{"formula": "LaCoSi3", "sg": "I4mm, tetragonal", "case": "r2SCAN structure", "xc": "r2SCAN + spin-orbit coupling", "ballistic conductance per area (across the (001) plane) [×10¹⁵ S/m²]": 0.372, "ballistic conductance per area (across the (100) plane) [×10¹⁵ S/m²]": 0.414, "ballistic conductance per area (across the (110) plane) [×10¹⁵ S/m²]": 0.430, "ballistic conductance per area (across the (101) plane) [×10¹⁵ S/m²]": 0.422, "ballistic conductance per area (across the (111) plane) [×10¹⁵ S/m²]": 0.428}